Relaxed structures from a DFT study of a Ga vacancy near the interface of pseudomorphic Al0.5Ga0.5N on GaN(0001)

They can include metastable forms and reference structures, such as a clean host or a free molecule. Learned potentials proposed many of the starting structures, and made any amorphous part.

A periodic cell (Al40Ga119N160, charge +3), relaxed in HSE06:
319
Lattice="12.7344 0 0 0 11.0283 0 0 0 25.6158" pbc="T T T"
N 3.173 1.847 0.683
N 9.529 1.849 0.664
N 6.357 1.853 0.691
N 12.724 1.853 0.733
N 1.581 4.606 0.688
N 4.772 4.608 0.72
N 7.944 4.609 0.676
N 11.134 4.612 0.734
N 3.177 7.367 0.731
N 6.357 7.37 0.688
N 9.543 7.373 0.733
N 12.723 7.365 0.686
N 1.584 10.123 0.728
N 4.763 10.124 0.681
N 7.949 10.137 0.707
N 11.13 10.123 0.684
Ga 4.762 0.931 1.349
Ga 11.122 0.93 1.348
Ga 9.534 3.686 1.347
Ga 1.584 0.932 1.368
Ga 7.95 0.94 1.36
Ga 3.17 3.688 1.351
Ga 6.363 3.692 1.359
Ga 12.73 3.693 1.37
Ga 1.576 6.444 1.354
Ga 4.772 6.45 1.365
Ga 7.945 6.446 1.354
Ga 11.139 6.453 1.37
Ga 3.176 9.205 1.367
Ga 6.356 9.205 1.351
Ga 9.544 9.213 1.363
Ga 12.718 9.2 1.353
N 1.585 0.928 3.31
N 4.768 0.927 3.296
N 7.949 0.93 3.302
N 11.128 0.928 3.298
N 3.175 3.683 3.299
N 6.362 3.681 3.302
N 9.539 3.681 3.297
N 12.727 3.685 3.313
N 1.582 6.441 3.302
N 4.77 6.441 3.308
N 7.949 6.439 3.302
N 11.134 6.443 3.313
N 3.179 9.2 3.31
N 6.359 9.2 3.298
N 9.54 9.203 3.308
N 12.722 9.198 3.303
Ga 3.177 1.846 3.946
Ga 6.358 1.845 3.948
Ga 9.541 1.847 3.948
Ga 12.723 1.844 3.944
Ga 1.585 4.603 3.946
Ga 4.768 4.601 3.943
Ga 7.952 4.601 3.947
Ga 11.131 4.602 3.945
Ga 3.175 7.358 3.943
Ga 6.36 7.361 3.946
Ga 9.541 7.362 3.945
Ga 12.727 7.36 3.948
Ga 1.582 10.116 3.944
Ga 4.769 10.118 3.948
Ga 7.949 10.119 3.947
Ga 11.133 10.119 3.948
N 3.179 1.839 5.899
N 6.362 1.839 5.902
N 9.541 1.839 5.902
N 12.725 1.838 5.899
N 1.586 4.596 5.898
N 4.771 4.595 5.897
N 7.952 4.595 5.902
N 11.133 4.595 5.9
N 3.178 7.353 5.896
N 6.361 7.356 5.899
N 9.543 7.356 5.9
N 12.728 7.353 5.9
N 1.585 10.11 5.897
N 4.771 10.112 5.902
N 7.951 10.114 5.902
N 11.134 10.112 5.903
Ga 1.585 0.919 6.528
Ga 4.77 0.921 6.536
Ga 7.952 0.92 6.54
Ga 11.134 0.922 6.536
Ga 3.178 3.677 6.529
Ga 6.36 3.675 6.536
Ga 9.544 3.675 6.537
Ga 12.728 3.677 6.529
Ga 1.586 6.434 6.53
Ga 4.769 6.434 6.529
Ga 7.952 6.434 6.53
Ga 11.135 6.434 6.53
Ga 3.176 9.19 6.529
Ga 6.362 9.192 6.536
Ga 9.542 9.192 6.536
Ga 12.728 9.191 6.529
N 1.586 0.914 8.488
N 4.774 0.916 8.498
N 7.953 0.914 8.508
N 11.133 0.917 8.499
N 3.179 3.672 8.486
N 6.362 3.666 8.501
N 9.546 3.667 8.5
N 12.73 3.672 8.49
N 1.588 6.428 8.488
N 4.771 6.427 8.49
N 7.954 6.426 8.489
N 11.137 6.428 8.492
N 3.178 9.183 8.489
N 6.366 9.185 8.5
N 9.541 9.187 8.502
N 12.729 9.185 8.487
Ga 3.176 1.836 9.111
Ga 6.362 1.83 9.131
Ga 9.544 1.832 9.132
Ga 12.731 1.834 9.114
Ga 1.59 4.591 9.114
Ga 4.766 4.589 9.116
Ga 7.955 4.591 9.115
Ga 11.14 4.59 9.116
Ga 3.178 7.344 9.117
Ga 6.362 7.342 9.115
Ga 9.544 7.342 9.115
Ga 12.732 7.347 9.112
Ga 1.586 10.103 9.114
Ga 4.768 10.102 9.111
Ga 7.952 10.105 9.131
Ga 11.142 10.103 9.112
N 3.179 1.832 11.073
N 6.367 1.821 11.121
N 9.54 1.826 11.122
N 12.731 1.828 11.079
N 1.595 4.585 11.079
N 4.768 4.581 11.082
N 7.957 4.587 11.081
N 11.141 4.583 11.084
N 0.002 7.343 11.076
N 3.18 7.336 11.084
N 6.364 7.333 11.081
N 9.544 7.334 11.084
N 1.587 10.097 11.079
N 4.769 10.095 11.073
N 7.952 10.104 11.123
N 11.145 10.098 11.076
Ga 1.591 0.907 11.693
Ga 4.752 0.898 11.695
Ga 7.954 0.909 11.73
Ga 11.152 0.902 11.7
Ga 0.005 3.667 11.696
Ga 3.18 3.664 11.714
Ga 6.363 3.679 11.693
Ga 9.547 3.681 11.706
Ga 1.588 6.419 11.709
Ga 4.768 6.415 11.704
Ga 7.953 6.419 11.714
Ga 11.148 6.424 11.693
Ga 0.001 9.176 11.706
Ga 3.176 9.174 11.697
Ga 6.344 9.165 11.695
Ga 9.563 9.17 11.684
N 1.62 0.917 13.655
N 4.717 0.873 13.667
N 11.129 0.885 13.678
N 3.162 3.643 13.696
N 0.037 3.68 13.662
N 6.394 3.693 13.662
N 9.525 3.668 13.69
N 1.563 6.399 13.686
N 4.798 6.419 13.675
N 7.928 6.393 13.701
N 11.181 6.44 13.659
N 6.315 9.133 13.675
N 3.207 9.184 13.658
N 9.597 9.175 13.653
N 12.706 9.159 13.683
N 7.983 0.917 13.846
Ga 6.263 1.864 14.223
Al 9.622 1.866 14.209
Ga 7.954 9.988 14.199
Al 11.153 10.091 14.247
Ga 0.021 1.828 14.262
Al 3.167 1.819 14.262
Al 1.599 4.582 14.257
Ga 4.775 4.577 14.297
Al 7.952 4.577 14.272
Ga 11.166 4.595 14.26
Al 0.009 7.341 14.251
Ga 3.182 7.333 14.272
Al 6.352 7.314 14.257
Ga 9.562 7.32 14.261
Ga 1.595 10.093 14.266
Al 4.756 10.085 14.254
Al 7.949 0.894 16.085
N 9.544 1.827 16.147
N 4.739 10.058 16.146
N 0.029 1.842 16.232
N 3.149 1.801 16.152
N 6.37 1.818 16.218
N 7.916 4.539 16.204
N 1.573 4.559 16.162
N 11.182 4.607 16.232
N 3.223 7.332 16.241
N 6.331 7.301 16.164
N 12.71 7.326 16.155
N 9.579 7.353 16.236
N 1.623 10.107 16.234
N 7.979 10.08 16.216
N 11.107 10.081 16.156
N 4.847 4.551 16.298
Al 1.604 0.903 16.785
Ga 11.148 0.9 16.764
Ga 3.177 3.634 16.799
Al 6.399 3.581 16.831
Al 0.019 3.668 16.777
Ga 9.563 3.678 16.77
Ga 1.587 6.409 16.791
Al 4.782 6.391 16.797
Ga 7.947 6.417 16.779
Al 11.161 6.435 16.771
Ga 0 9.174 16.787
Al 3.187 9.162 16.791
Ga 6.329 9.158 16.76
Al 9.559 9.181 16.758
Ga 4.745 0.871 16.87
N 4.608 0.804 18.739
N 1.59 0.925 18.685
N 11.092 0.908 18.738
N 0.039 3.693 18.685
N 4.813 6.377 18.703
N 11.19 6.479 18.676
N 3.197 9.144 18.691
N 6.295 9.122 18.739
N 9.573 9.226 18.672
N 3.151 3.631 18.771
N 9.563 3.717 18.751
N 1.549 6.394 18.759
N 7.926 6.424 18.756
N 12.686 9.181 18.755
N 6.489 3.532 18.892
Al 3.188 1.787 19.292
Ga 0.05 1.85 19.32
Al 1.593 4.583 19.328
Ga 11.226 4.665 19.33
Ga 3.176 7.32 19.323
Al 6.323 7.291 19.331
Ga 9.59 7.336 19.323
Al 0.012 7.368 19.324
Ga 1.605 10.104 19.311
Al 4.72 10.118 19.293
Al 11.143 10.118 19.329
Al 9.856 2.055 19.428
Ga 4.73 4.555 19.385
Al 8.055 4.666 19.374
Ga 7.923 9.749 19.402
N 6.895 2.359 19.553
N 6.739 2.252 20.8
N 3.101 1.84 21.212
N 9.566 1.866 21.212
N 1.551 4.579 21.221
N 7.977 4.678 21.238
N 12.698 7.35 21.216
N 6.325 7.358 21.222
N 4.713 10.06 21.21
N 11.105 10.118 21.214
N 7.97 10.168 21.241
N 0.009 1.881 21.28
N 11.183 4.648 21.286
N 4.771 4.655 21.314
N 3.194 7.362 21.287
N 9.59 7.422 21.277
N 1.613 10.142 21.285
Al 8.041 0.951 21.779
Ga 4.431 0.742 21.927
Al 1.537 0.931 21.867
Ga 11.167 0.915 21.898
Al 0.005 3.702 21.878
Ga 3.147 3.688 21.892
Ga 9.565 3.748 21.909
Al 6.381 3.892 21.855
Ga 1.565 6.427 21.873
Al 4.754 6.477 21.885
Ga 7.966 6.514 21.894
Al 11.156 6.472 21.878
Al 3.135 9.155 21.865
Ga 6.314 9.193 21.893
Al 9.585 9.223 21.881
Ga 12.722 9.192 21.869
N 7.963 0.981 23.654
N 6.401 3.715 23.71
N 4.729 0.916 23.786
N 11.094 0.918 23.824
N 1.612 0.956 23.752
N 0.025 3.714 23.762
N 3.139 3.674 23.828
N 9.514 3.683 23.826
N 1.546 6.429 23.822
N 7.92 6.445 23.828
N 4.806 6.476 23.765
N 11.165 6.479 23.76
N 3.207 9.226 23.751
N 6.326 9.194 23.817
N 9.569 9.244 23.751
N 12.687 9.19 23.817
Al 3.146 1.867 24.424
Ga 6.365 1.872 24.374
Al 9.533 1.861 24.395
Ga 12.729 1.865 24.417
Al 1.574 4.614 24.42
Ga 4.766 4.62 24.403
Al 7.953 4.621 24.412
Ga 11.151 4.627 24.418
Ga 3.174 7.368 24.412
Al 6.356 7.367 24.424
Ga 9.553 7.383 24.418
Al 12.722 7.37 24.415
Ga 1.582 10.127 24.407
Al 4.758 10.102 24.424
Ga 7.952 10.146 24.388
Al 11.132 10.125 24.419

A periodic cell (Al40Ga119N160, charge +2, net moment 1 μB), relaxed in HSE06:
319
Lattice="12.7344 0 0 0 11.0283 0 0 0 25.6158" pbc="T T T"
N 0.024 1.833 0.73
N 3.21 1.825 0.652
N 6.387 1.832 0.703
N 9.565 1.829 0.684
N 1.611 4.585 0.681
N 4.801 4.584 0.708
N 7.967 4.583 0.672
N 11.162 4.59 0.736
N 0.015 7.343 0.684
N 3.204 7.346 0.722
N 6.379 7.344 0.685
N 9.567 7.344 0.736
N 1.612 10.103 0.721
N 4.79 10.111 0.654
N 7.976 10.105 0.723
N 11.157 10.099 0.69
Ga 1.622 0.915 1.346
Ga 4.79 0.91 1.335
Ga 11.157 0.909 1.345
Ga 3.2 3.66 1.33
Ga 9.559 3.666 1.343
Ga 1.604 6.424 1.343
Ga 7.966 6.42 1.345
Ga 0.013 9.18 1.344
Ga 3.208 9.19 1.345
Ga 6.373 9.185 1.335
Ga 7.979 0.915 1.354
Ga 0.024 3.672 1.36
Ga 6.388 3.668 1.354
Ga 4.795 6.425 1.352
Ga 11.165 6.431 1.364
Ga 9.57 9.187 1.36
N 1.607 0.917 3.299
N 4.785 0.915 3.29
N 7.967 0.917 3.304
N 11.149 0.915 3.299
N 0.011 3.674 3.309
N 3.193 3.668 3.288
N 6.378 3.671 3.303
N 9.555 3.672 3.298
N 1.6 6.428 3.297
N 4.786 6.426 3.302
N 7.964 6.425 3.299
N 11.152 6.431 3.312
N 0.008 9.185 3.298
N 3.197 9.188 3.297
N 6.372 9.185 3.292
N 9.559 9.187 3.309
Ga 0.01 1.833 3.933
Ga 3.195 1.835 3.938
Ga 6.374 1.833 3.938
Ga 9.559 1.835 3.941
Ga 1.604 4.591 3.937
Ga 4.782 4.588 3.936
Ga 7.966 4.59 3.943
Ga 11.149 4.59 3.938
Ga 0.01 7.349 3.94
Ga 3.192 7.348 3.932
Ga 6.374 7.348 3.938
Ga 9.555 7.347 3.939
Ga 1.601 10.105 3.931
Ga 4.784 10.107 3.936
Ga 7.964 10.105 3.936
Ga 11.152 10.106 3.939
N 0 1.836 5.891
N 3.186 1.838 5.896
N 6.367 1.838 5.898
N 9.549 1.838 5.899
N 1.595 4.593 5.895
N 4.777 4.592 5.896
N 7.957 4.593 5.901
N 11.14 4.593 5.897
N 6.368 7.35 5.897
N 0 7.351 5.896
N 3.186 7.35 5.892
N 9.548 7.35 5.898
N 1.592 10.108 5.889
N 4.777 10.11 5.894
N 7.958 10.11 5.895
N 11.142 10.108 5.895
Ga 1.59 0.917 6.522
Ga 4.777 0.918 6.529
Ga 7.957 0.918 6.531
Ga 11.142 0.918 6.525
Ga -0.001 3.674 6.523
Ga 3.185 3.676 6.528
Ga 6.366 3.675 6.533
Ga 9.549 3.676 6.532
Ga 1.592 6.433 6.522
Ga 4.775 6.431 6.528
Ga 7.958 6.431 6.532
Ga 11.141 6.432 6.526
Ga -0.001 9.19 6.524
Ga 3.183 9.19 6.522
Ga 6.367 9.19 6.524
Ga 9.55 9.19 6.526
N 1.581 0.92 8.484
N 4.771 0.922 8.494
N 7.947 0.922 8.498
N 11.133 0.92 8.485
N 3.179 3.68 8.493
N 6.359 3.678 8.504
N 9.538 3.68 8.498
N 12.724 3.677 8.486
N 1.582 6.436 8.482
N 4.768 6.431 8.496
N 7.952 6.431 8.499
N 11.133 6.436 8.489
N 3.175 9.192 8.484
N 6.36 9.191 8.484
N 9.542 9.193 8.489
N 12.724 9.193 8.485
Ga 3.172 1.838 9.107
Ga 6.357 1.842 9.129
Ga 9.545 1.839 9.114
Ga 12.722 1.838 9.114
Ga 1.58 4.6 9.106
Ga 4.768 4.595 9.127
Ga 7.949 4.596 9.131
Ga 11.133 4.599 9.115
Ga 3.17 7.355 9.109
Ga 6.36 7.358 9.113
Ga 9.543 7.357 9.117
Ga 12.726 7.357 9.111
Ga 1.58 10.11 9.111
Ga 4.768 10.108 9.109
Ga 7.949 10.109 9.115
Ga 11.134 10.112 9.116
N 3.163 1.84 11.069
N 6.348 1.848 11.116
N 9.538 1.842 11.078
N 12.71 1.84 11.08
N 1.573 4.603 11.068
N 4.765 4.595 11.116
N 7.938 4.596 11.12
N 11.122 4.602 11.082
N 3.161 7.356 11.074
N 6.356 7.365 11.078
N 9.535 7.362 11.085
N 12.719 7.36 11.075
N 1.57 10.111 11.076
N 4.763 10.109 11.072
N 7.941 10.112 11.082
N 11.125 10.117 11.082
Ga 1.568 0.92 11.694
Ga 4.742 0.912 11.696
Ga 7.955 0.917 11.697
Ga 11.122 0.921 11.72
Ga 3.148 3.672 11.691
Ga 6.352 3.679 11.734
Ga 9.546 3.671 11.71
Ga 12.717 3.68 11.693
Ga 1.569 6.438 11.704
Ga 11.129 6.443 11.7
Ga 4.759 6.457 11.685
Ga 7.944 6.452 11.707
Ga 3.163 9.196 11.693
Ga 6.352 9.201 11.717
Ga 9.535 9.201 11.71
Ga 12.713 9.195 11.711
N 4.782 6.485 13.649
N 1.589 0.941 13.652
N 4.701 0.889 13.666
N 7.976 0.934 13.66
N 11.078 0.912 13.7
N 0.004 3.698 13.655
N 3.108 3.659 13.665
N 9.516 3.656 13.692
N 1.537 6.423 13.679
N 7.916 6.442 13.685
N 11.149 6.463 13.665
N 3.183 9.215 13.652
N 6.325 9.189 13.698
N 9.553 9.227 13.681
N 12.676 9.182 13.686
N 6.372 3.698 13.833
Ga 6.332 1.737 14.233
Al 1.55 4.604 14.248
Al 8.007 4.642 14.218
Ga 4.666 4.653 14.201
Al 3.145 1.834 14.252
Al 9.519 1.837 14.288
Ga 12.709 1.844 14.27
Ga 11.137 4.61 14.268
Ga 3.148 7.374 14.266
Al 6.349 7.371 14.26
Ga 9.543 7.38 14.28
Al 12.712 7.365 14.257
Ga 1.566 10.119 14.27
Al 4.741 10.101 14.263
Ga 7.942 10.126 14.311
Al 11.12 10.12 14.27
N 3.111 1.829 16.139
Al 6.329 3.679 16.109
N 1.53 4.584 16.149
N 4.718 10.084 16.148
N 6.337 1.849 16.223
N 9.453 1.826 16.214
N 12.723 1.861 16.232
N 4.754 4.63 16.208
N 7.931 4.599 16.153
N 11.149 4.629 16.235
N 6.319 7.34 16.166
N 12.68 7.345 16.159
N 3.19 7.368 16.229
N 1.595 10.132 16.232
N 11.08 10.103 16.172
N 9.55 7.398 16.253
N 7.949 10.193 16.308
Al 1.564 0.926 16.793
Ga 11.103 0.92 16.806
Ga 3.134 3.659 16.761
Ga 9.541 3.68 16.789
Al 12.715 3.681 16.781
Ga 1.558 6.433 16.788
Al 4.758 6.447 16.77
Ga 7.93 6.448 16.789
Al 11.128 6.458 16.791
Al 3.164 9.199 16.79
Ga 6.322 9.204 16.809
Al 9.521 9.231 16.816
Ga 12.703 9.197 16.801
Ga 4.705 0.906 16.871
Al 7.867 0.997 16.886
N 4.565 0.793 18.726
N 1.559 0.943 18.686
N 3.106 3.644 18.729
N 0.015 3.688 18.68
N 4.807 6.427 18.678
N 11.159 6.475 18.693
N 3.178 9.163 18.683
N 9.531 9.264 18.715
N 11.066 0.906 18.767
N 9.564 3.668 18.756
N 1.536 6.398 18.756
N 7.916 6.391 18.759
N 6.314 9.149 18.768
N 12.675 9.178 18.762
N 7.846 1.097 18.942
Al 3.166 1.782 19.298
Ga 12.719 1.836 19.337
Al 1.532 4.583 19.323
Ga 11.203 4.631 19.338
Al 6.353 7.34 19.343
Ga 3.138 7.372 19.332
Ga 9.569 7.411 19.34
Al 12.721 7.365 19.331
Ga 1.587 10.12 19.317
Al 4.728 10.107 19.297
Al 11.122 10.118 19.345
Al 9.586 1.878 19.395
Ga 4.459 4.734 19.418
Al 8.241 4.709 19.445
Ga 7.888 10.12 19.397
N 6.987 2.059 19.623
N 6.654 1.848 20.995
N 3.171 1.814 21.199
N 1.58 4.563 21.212
N 7.977 4.59 21.235
N 6.349 7.314 21.224
N 12.716 7.325 21.221
N 4.76 10.05 21.2
N 11.126 10.083 21.233
N 9.596 1.821 21.259
N 0.06 1.853 21.293
N 4.842 4.58 21.254
N 11.2 4.614 21.293
N 3.233 7.341 21.285
N 9.599 7.361 21.291
N 1.64 10.115 21.281
N 8.014 10.089 21.326
Ga 4.785 0.875 21.724
Al 6.436 3.667 21.799
Al 1.622 0.905 21.858
Al 8.085 0.868 21.868
Ga 11.195 0.897 21.895
Ga 3.168 3.63 21.879
Al 0.031 3.668 21.877
Ga 9.606 3.655 21.916
Ga 1.591 6.416 21.872
Al 4.804 6.441 21.882
Al 11.172 6.435 21.878
Ga 7.968 6.456 21.901
Ga 0.012 9.177 21.869
Al 3.199 9.178 21.858
Ga 6.364 9.17 21.879
Al 9.59 9.176 21.887
N 1.657 0.93 23.747
N 4.798 0.903 23.712
N 8.023 0.932 23.739
N 6.431 3.666 23.685
N 3.241 9.199 23.746
N 11.14 0.889 23.837
N 3.175 3.65 23.809
N 0.059 3.69 23.762
N 9.545 3.651 23.839
N 1.578 6.404 23.819
N 4.834 6.434 23.755
N 7.943 6.404 23.831
N 11.197 6.446 23.764
N 6.354 9.154 23.821
N 9.61 9.198 23.77
N 12.723 9.162 23.821
Ga 0.039 1.833 24.405
Al 3.219 1.82 24.369
Ga 6.4 1.825 24.378
Al 9.578 1.825 24.414
Al 1.609 4.587 24.409
Ga 4.811 4.577 24.382
Al 7.973 4.578 24.398
Ga 11.179 4.597 24.414
Al 0.017 7.344 24.409
Ga 3.207 7.347 24.396
Al 6.38 7.34 24.416
Ga 9.581 7.346 24.415
Ga 1.62 10.103 24.392
Al 4.796 10.106 24.372
Ga 7.986 10.098 24.397
Al 11.165 10.095 24.416

A periodic cell (Al40Ga119N160, charge +2, net moment 1 μB), relaxed in HSE06:
319
Lattice="12.7344 0 0 0 11.0283 0 0 0 25.6158" pbc="T T T"
N 0.024 1.832 0.73
N 3.21 1.824 0.652
N 6.387 1.831 0.703
N 9.566 1.827 0.685
N 1.611 4.584 0.682
N 4.801 4.582 0.708
N 7.967 4.582 0.672
N 11.162 4.589 0.736
N 0.015 7.342 0.685
N 3.204 7.345 0.722
N 6.379 7.343 0.685
N 9.567 7.343 0.736
N 1.612 10.102 0.721
N 4.79 10.11 0.655
N 7.976 10.104 0.723
N 11.157 10.098 0.69
Ga 1.622 0.914 1.346
Ga 4.79 0.909 1.335
Ga 11.157 0.907 1.345
Ga 3.2 3.659 1.33
Ga 9.559 3.665 1.343
Ga 1.604 6.422 1.343
Ga 7.966 6.419 1.345
Ga 0.013 9.179 1.344
Ga 3.208 9.189 1.345
Ga 6.373 9.184 1.335
Ga 7.979 0.914 1.354
Ga 0.024 3.671 1.361
Ga 6.388 3.667 1.355
Ga 4.795 6.423 1.352
Ga 11.165 6.43 1.364
Ga 9.57 9.186 1.36
N 1.607 0.916 3.299
N 4.785 0.914 3.29
N 7.967 0.916 3.304
N 11.149 0.914 3.3
N 0.011 3.672 3.309
N 3.193 3.667 3.288
N 6.378 3.669 3.303
N 9.555 3.67 3.299
N 1.6 6.427 3.298
N 4.786 6.425 3.302
N 7.964 6.424 3.299
N 11.152 6.429 3.312
N 0.008 9.184 3.298
N 3.197 9.186 3.298
N 6.372 9.184 3.293
N 9.559 9.186 3.309
Ga 0.01 1.831 3.934
Ga 3.195 1.833 3.938
Ga 6.374 1.832 3.939
Ga 9.559 1.834 3.941
Ga 1.604 4.589 3.937
Ga 4.783 4.587 3.936
Ga 7.966 4.589 3.943
Ga 11.149 4.589 3.939
Ga 0.01 7.348 3.94
Ga 3.192 7.347 3.933
Ga 6.375 7.347 3.938
Ga 9.556 7.346 3.939
Ga 1.601 10.104 3.931
Ga 4.784 10.106 3.937
Ga 7.964 10.104 3.936
Ga 11.152 10.104 3.939
N 0 1.834 5.892
N 3.187 1.836 5.896
N 6.367 1.837 5.898
N 9.549 1.837 5.9
N 1.595 4.591 5.895
N 4.777 4.591 5.896
N 7.957 4.592 5.902
N 11.14 4.591 5.897
N 3.186 7.349 5.892
N 6.368 7.349 5.898
N 9.548 7.349 5.898
N 0 7.35 5.896
N 1.592 10.106 5.89
N 4.777 10.109 5.894
N 7.958 10.109 5.895
N 11.142 10.107 5.895
Ga 1.591 0.916 6.522
Ga 4.777 0.917 6.53
Ga 7.957 0.917 6.531
Ga 11.142 0.916 6.525
Ga -0.001 3.672 6.523
Ga 3.185 3.675 6.529
Ga 6.366 3.674 6.534
Ga 9.549 3.675 6.533
Ga 1.592 6.432 6.522
Ga 4.775 6.429 6.528
Ga 7.958 6.429 6.533
Ga 11.141 6.431 6.527
Ga -0.001 9.189 6.524
Ga 3.183 9.188 6.522
Ga 6.367 9.188 6.524
Ga 9.55 9.188 6.526
N 1.581 0.919 8.485
N 4.771 0.921 8.494
N 7.947 0.921 8.498
N 11.133 0.919 8.486
N 3.179 3.679 8.493
N 6.359 3.676 8.504
N 9.538 3.678 8.498
N 12.724 3.676 8.486
N 1.582 6.435 8.482
N 4.768 6.43 8.496
N 7.952 6.429 8.499
N 11.133 6.435 8.49
N 3.175 9.191 8.484
N 6.36 9.19 8.484
N 9.542 9.192 8.489
N 12.724 9.192 8.485
Ga 3.172 1.837 9.107
Ga 6.357 1.841 9.129
Ga 9.545 1.838 9.114
Ga 12.722 1.837 9.114
Ga 1.58 4.598 9.106
Ga 4.768 4.594 9.127
Ga 7.949 4.595 9.131
Ga 11.133 4.597 9.115
Ga 3.17 7.353 9.109
Ga 6.36 7.356 9.113
Ga 9.543 7.356 9.117
Ga 12.726 7.356 9.111
Ga 1.58 10.109 9.111
Ga 4.768 10.106 9.11
Ga 7.949 10.107 9.116
Ga 11.134 10.111 9.116
N 3.163 1.839 11.069
N 6.348 1.847 11.117
N 9.538 1.841 11.078
N 12.71 1.839 11.081
N 1.573 4.602 11.068
N 4.765 4.594 11.116
N 7.939 4.595 11.12
N 11.122 4.601 11.083
N 3.162 7.354 11.074
N 6.356 7.364 11.079
N 9.535 7.36 11.086
N 12.719 7.358 11.075
N 1.57 10.11 11.076
N 4.763 10.107 11.073
N 7.941 10.111 11.082
N 11.125 10.115 11.082
Ga 1.568 0.919 11.695
Ga 4.742 0.91 11.696
Ga 7.955 0.916 11.697
Ga 11.122 0.92 11.72
Ga 3.148 3.671 11.691
Ga 6.352 3.678 11.734
Ga 9.546 3.669 11.711
Ga 12.717 3.679 11.694
Ga 1.57 6.437 11.704
Ga 11.129 6.442 11.701
Ga 4.759 6.456 11.685
Ga 7.944 6.451 11.707
Ga 3.163 9.195 11.694
Ga 6.352 9.199 11.718
Ga 9.535 9.2 11.71
Ga 12.713 9.193 11.711
N 4.782 6.483 13.65
N 1.589 0.94 13.653
N 4.701 0.888 13.666
N 7.976 0.932 13.661
N 11.078 0.91 13.7
N 0.004 3.696 13.655
N 3.108 3.658 13.665
N 9.516 3.655 13.692
N 1.537 6.421 13.68
N 7.916 6.441 13.685
N 11.149 6.461 13.666
N 3.183 9.214 13.652
N 6.325 9.188 13.698
N 9.553 9.225 13.681
N 12.677 9.181 13.686
N 6.372 3.696 13.833
Ga 6.332 1.736 14.233
Al 1.55 4.603 14.249
Al 8.007 4.641 14.218
Ga 4.666 4.652 14.202
Al 3.145 1.833 14.253
Al 9.519 1.836 14.288
Ga 12.709 1.843 14.27
Ga 11.138 4.609 14.268
Ga 3.148 7.373 14.266
Al 6.349 7.37 14.26
Ga 9.543 7.379 14.281
Al 12.712 7.364 14.258
Ga 1.566 10.118 14.271
Al 4.741 10.099 14.264
Ga 7.942 10.124 14.312
Al 11.12 10.118 14.27
N 3.111 1.828 16.139
Al 6.329 3.678 16.109
N 1.53 4.583 16.149
N 4.718 10.083 16.148
N 6.337 1.848 16.224
N 9.453 1.825 16.214
N 12.723 1.86 16.232
N 4.754 4.629 16.209
N 7.931 4.597 16.153
N 11.149 4.628 16.235
N 6.319 7.339 16.166
N 12.68 7.344 16.159
N 3.19 7.367 16.229
N 1.595 10.13 16.232
N 11.08 10.102 16.172
N 9.55 7.396 16.253
N 7.949 10.192 16.308
Al 1.564 0.925 16.793
Ga 11.103 0.919 16.806
Ga 3.134 3.658 16.761
Ga 9.541 3.679 16.789
Al 12.715 3.68 16.781
Ga 1.558 6.432 16.788
Al 4.758 6.446 16.77
Ga 7.93 6.447 16.789
Al 11.128 6.457 16.791
Al 3.164 9.197 16.79
Ga 6.322 9.203 16.809
Al 9.521 9.23 16.816
Ga 12.703 9.195 16.801
Ga 4.705 0.905 16.871
Al 7.867 0.995 16.886
N 4.565 0.792 18.726
N 1.559 0.942 18.687
N 3.106 3.643 18.73
N 0.015 3.687 18.68
N 4.807 6.426 18.678
N 11.159 6.474 18.693
N 3.178 9.162 18.683
N 9.531 9.262 18.716
N 11.066 0.905 18.768
N 9.564 3.667 18.756
N 1.536 6.397 18.756
N 7.916 6.39 18.759
N 6.314 9.148 18.769
N 12.675 9.177 18.762
N 7.846 1.096 18.943
Al 3.166 1.781 19.298
Ga 12.719 1.835 19.337
Al 1.532 4.582 19.323
Ga 11.203 4.63 19.338
Al 6.353 7.339 19.343
Ga 3.138 7.371 19.332
Ga 9.569 7.409 19.34
Al 12.721 7.364 19.331
Ga 1.587 10.119 19.317
Al 4.728 10.105 19.297
Al 11.122 10.117 19.345
Al 9.586 1.877 19.395
Ga 4.459 4.732 19.418
Al 8.241 4.708 19.445
Ga 7.888 10.118 19.398
N 6.987 2.058 19.623
N 6.654 1.846 20.995
N 3.171 1.812 21.199
N 1.58 4.562 21.212
N 7.977 4.589 21.236
N 6.349 7.313 21.225
N 12.716 7.324 21.221
N 4.76 10.049 21.2
N 11.126 10.082 21.233
N 9.597 1.82 21.259
N 0.06 1.852 21.294
N 4.842 4.579 21.254
N 11.201 4.612 21.293
N 3.233 7.34 21.285
N 9.599 7.36 21.292
N 1.64 10.114 21.281
N 8.014 10.088 21.326
Ga 4.785 0.874 21.724
Al 6.436 3.666 21.799
Al 1.622 0.904 21.859
Al 8.085 0.867 21.868
Ga 11.195 0.895 21.895
Ga 3.168 3.629 21.879
Al 0.031 3.667 21.878
Ga 9.606 3.654 21.916
Ga 1.591 6.415 21.873
Al 4.804 6.439 21.883
Al 11.172 6.434 21.879
Ga 7.968 6.455 21.901
Ga 0.012 9.175 21.869
Al 3.2 9.177 21.859
Ga 6.364 9.168 21.88
Al 9.591 9.175 21.888
N 1.657 0.928 23.748
N 4.799 0.902 23.713
N 8.023 0.931 23.739
N 6.431 3.664 23.685
N 3.241 9.198 23.747
N 11.14 0.888 23.837
N 3.175 3.648 23.809
N 9.545 3.65 23.839
N 0.059 3.688 23.762
N 1.578 6.403 23.82
N 4.834 6.433 23.755
N 7.943 6.402 23.831
N 11.197 6.445 23.764
N 6.354 9.153 23.821
N 9.61 9.197 23.771
N 12.723 9.16 23.821
Ga 0.04 1.832 24.405
Al 3.219 1.819 24.369
Ga 6.4 1.824 24.378
Al 9.578 1.823 24.414
Al 1.609 4.585 24.409
Ga 4.811 4.576 24.382
Al 7.973 4.577 24.398
Ga 11.179 4.596 24.415
Al 0.017 7.343 24.409
Ga 3.207 7.346 24.397
Al 6.38 7.339 24.416
Ga 9.581 7.345 24.415
Ga 1.62 10.102 24.392
Al 4.796 10.105 24.372
Ga 7.986 10.096 24.398
Al 11.165 10.094 24.416
